LaTaON2 (Imma); r2SCAN; formation energy: -2.2 eV per atom
Mg$_{3}$B$_{10}$ (C2/m); r2SCAN; formation energy: 0.0 eV per atom
dilead trioxide (R3c); r2SCAN; formation energy: -1.1 eV per atom; vs experiment: Pb2O3 (P21/c): formation enthalpy = -491.7 kJ/mol (298 K)
CdCaS$_{2}$ (P4/mmm); HSE06; formation energy: -1.5 eV per atom
Bi3IBr (C2/m); r2SCAN+rVV10; formation energy: -0.3 eV per atom
CaCdPCl (P-3m1); r2SCAN+rVV10; formation energy: -1.5 eV per atom
Bi2In2Te3Se2 (R-3m); r2SCAN+rVV10; formation energy: -0.4 eV per atom
Cs3H(SH)2 (Amm2); r2SCAN; formation energy: -0.7 eV per atom
BeLuF$_{5}$ (Pnma); r2SCAN; formation energy: -4.0 eV per atom
Hf$_{9}$Mg$_{4}$Li$_{2}$N$_{14}$ (C2/m); r2SCAN+rVV10; formation energy: -1.7 eV per atom
Zn$_{2}$CaGe$_{2}$ (I4/mmm); r2SCAN; formation energy: -0.4 eV per atom
Au$_{3}$AgRb$_{4}$ (Im-3m); r2SCAN+rVV10; formation energy: -0.1 eV per atom
Bi$_{4}$PdSrNa$_{2}$ (P4/nmm); r2SCAN+rVV10; formation energy: -0.5 eV per atom
NiAs-type SnIr (P6$_{3}$/mmc); r2SCAN; formation energy: -0.3 eV per atom
CsLa(SeO4)2 (P21/c); r2SCAN; formation energy: -1.7 eV per atom
LiLaSnS4 (Ama2); r2SCAN+rVV10; formation energy: -1.5 eV per atom
PdHoHS (P4/nmm); r2SCAN; formation energy: -1.1 eV per atom
CdAuSb (F-43m); PBEsol; formation energy: -0.1 eV per atom
Nb$_{2}$Sn$_{3}$CdBa$_{6}$O$_{18}$ (P-3m1); r2SCAN; formation energy: -2.7 eV per atom
Ag$_{44}$O$_{15}$ (P-42m); r2SCAN; formation energy: -0.1 eV per atom
Ga$_{4}$Ca (I4/mmm); r2SCAN; formation energy: -0.4 eV per atom
SnMgLu (I4/mmm); r2SCAN+rVV10; formation energy: -0.6 eV per atom
InAuTi$_{2}$ (I4/mmm); r2SCAN; formation energy: -0.4 eV per atom
H2O (I41/amd); r2SCAN+rVV10; formation energy: -1.1 eV per atom; vs experiment: H2O (ice, P63/mmc): formation enthalpy = -292.72 kJ/mol (298 K)